First-principles data

At the GGA-PBEsol level, hexagonal Ru [P6₃/mmc] (compressed along the [10-10] axis, cell otherwise free to relax) (remark: not checked against measurements; in r2SCAN an instability sets in before the peak) shows a compressive σ_ideal (Cauchy stress, first peak) of 69.2 GPa and a nominal compressive strain at the stress maximum of 12 %. At the RPBE level, hexagonal Si₃N₄ [P6₃/m] (β-Si₃N₄-type phase, compressive loading in the [0001] direction, remaining stresses relaxed to zero) (remark: not checked against measurements; in r2SCAN an instability sets in before the peak) shows a compressive σ_ideal (Cauchy stress, first peak) of 228.6 GPa and a nominal compressive strain at the stress maximum of 25 %.